Calculated properties

| compound | system | theory | remark | core-level O 1s binding-energy shift (relative to its element's mean in the defect-free film) [eV] |
|---|---|---|---|---|
| amorphous InGaZnO4 quenched at 3 K/ps | O atom (neighbours Zn at 1.95 Å (which has 4 O), Ga at 1.97 Å (4 O), Zn at 2.02 Å (4 O), Zn at 2.18 Å (5 O)), defect-free, quenched sample 2 | HSE06 ΔSCF on r2SCAN geometries | not checked against measurements; a learned potential made the glass | 0.29 |